First-principles data

According to r²SCANh, Pb2BaS3 (space group Immm, No. 71) has a theoretical E_g of 2.4 eV.

At the HSE06 level, In6PSb5 (space group C222) shows a theoretical E_g of 0.3 eV.

According to GW (G0W0@HSE06), Al2GaAs2Sb (space group Cm, No. 8) has a theoretical E_g of 1.8 eV.

According to HISS, TaV2SiC4 (space group P3m1) has a theoretical E_g of 0.0 eV.

At the r²SCAN level, GaIn5S8 (space group I-4, No. 82) (-1% axial strain in the [110] direction) shows a theoretical E_g of 0.0 eV.

According to HSE06, TaZr (space group P4/nmm, No. 129) (at the lattice parameters of ZrMo) has a theoretical E_g of 0.0 eV.

At the r²SCAN+SOC level, Sc3Cu3SiSe8 (space group P-4, No. 81) (under biaxial strain of -3.6% in the (001) plane) shows a theoretical E_g of 1.3 eV.

According to r²SCANh, COS (space group R3m, No. 160) (at 1.5 GPa) has a theoretical E_g of 5.7 eV.

At the LDA level, CdPbSSe (space group C2/m, No. 12) shows a theoretical E_g of 0.4 eV.

At the HSE06 level, Sr3VAsO8 (space group R3m) shows a theoretical E_g of 5.7 eV.

At the RS-DDH level, BeTe (space group P42/mnm) (at 1 GPa) shows a theoretical E_g of 2.7 eV. In experiments on BeTe (F-43m) at ambient pressure, the band gap is 2.8 eV (indirect).

According to r²SCAN, Hf3Ba4O10 (space group I4/mmm, No. 139) ([100], [001] shear strain component = +0.75%) has a theoretical E_g of 4.2 eV.

At the SOGGA level, Ga2TiMg5 (space group C222, No. 21) shows a theoretical E_g of 0.0 eV.

At the r²SCAN level, Sr2KO6I (space group R-3, No. 148) (under biaxial strain of -1.5% in the (11-20) plane) shows a theoretical E_g of 3.7 eV.

According to mTASK, Pt2MoSe4Te2 (space group P-3m1, No. 164) has a theoretical E_g of 0.0 eV.

According to HSE06, GaIn5Pd2Ir4 (space group I4/mmm, No. 139) has a theoretical E_g of 0.0 eV.

According to HSEsol, InScSSe (space group R3m, No. 160) has a theoretical E_g of 0.4 eV.

At the r²SCAN level, Ga2InZnLa (space group Imm2, No. 44) shows a theoretical E_g of 0.0 eV.

At the HISS level, Sn2Zn2AsSb3 (space group C2, No. 5) shows a theoretical E_g of 0.8 eV.

According to GW (G0W0@r²SCAN), Ga7NAs6 (space group R3, No. 146) has a theoretical E_g of 1.2 eV.

According to PBEsol, Al2Ga5As4Sb3 (space group R3m, No. 160) has a theoretical E_g of 0.0 eV.

At the LDA level, cotunnite (PbCl2) (space group Pnma, No. 62) (at 2 GPa) shows a theoretical E_g of 3.5 eV. In experiments on PbCl2 (orthorhombic, Pnma) at ambient pressure, the band gap is 4.88 eV (298 K).

According to HISS+SOC, Au2GaScO6 (space group P2/m, No. 10) has a theoretical E_g of 3.5 eV.

At the HSE12s level, AuPd2 (space group Immm, No. 71) shows a theoretical E_g of 0.0 eV.

According to revTPSS, Sn2Sc6SiTe3 (space group C2/m, No. 12) (at 2 GPa) has a theoretical E_g of 0.0 eV.

At the GLLB-SC level, Ag2CdGeS4 (space group I-42m) (+1% uniaxial strain along [100]) shows a theoretical E_g of 1.6 eV. Measurements on unstrained Ag2CdGeS4 (orthorhombic) find a band gap of 2.32 eV.

According to HSE06, AgNaSe (space group Cmme, No. 67) has a theoretical E_g of 2.9 eV.

According to r²SCAN+rVV10, graphite (C) (space group P6_3/mmc, No. 194) (-1% axial strain in the [1-100] direction) has a theoretical E_g of 0.0 eV. In the lab, unstrained C (graphite, P63/mmc) shows a band gap of 0.0 eV (0 K).

According to PBEsol, TiTaPdAl3 (space group Amm2) has a theoretical E_g of 0.0 eV.

At the HSE06 level, PdKCsCl4 (space group Pmmm, No. 47) (under biaxial strain of +1.5% in the (001) plane) shows a theoretical E_g of 3.3 eV.

At the HSE06 level, Ag2SiSe3 (space group P2_1/c, No. 14) (at the lattice parameters of Ag2SiS3) shows a theoretical E_g of 1.7 eV.

At the HSE06 level, AlZn2Pd3 (space group Cmmm, No. 65) shows a theoretical E_g of 0.0 eV.